r²SCAN gives tetragonal MnRh5Cu2 [I4/mmm] (+1.6% biaxial strain in the (100) plane) a mean atomic volume of 13.4 Å³/atom. GGA-PBEsol predicts that Hf2Co3Zn [P-3m1] has a mean atomic volume of 13.7 Å³/atom.